Calculated properties

We ran r²SCAN on an O atom (bonded to 1 Ga and 2 Zn; 3.65 Å from the defect) at an O vacancy holding one H (charge +1; as H on metal; the missing O was bonded to 1 In and 2 Ga; nearest metals Ga at 1.8 Å, Ga at 1.8 Å, In at 2.2 Å, Zn at 3.4 Å and In at 3.4 Å) in low-density amorphous structure of InGaZnO₄ at 5.53 grams per cubic centimetre (remark: not checked against measurements; a learned potential made the glass; without the cell's charged background, about 0.2 eV higher per unit of positive charge; with the core hole its sign may differ) and found that its initial-state O 1s binding-energy shift (relative to its element's mean in the defect-free film) is -0.25 eV and its initial-state O 1s binding-energy shift (relative to the same atom without the defect) is -0.07 eV.